Computed values

r²SCAN gives SrYPt2P2 (space group P-3m1, No. 164) a unscreened plasma energy of free electrons of 4.05 eV, a least unscreened plasma energy over polarisations of 0.56 eV, a lowest plasmon of 15.74 eV, a plasmonic quality −ε1/ε2 at 633 nm of 0.37, a sunlight absorbed by an opaque piece of 49 % and a daylight through a 10 nm film of 53 %.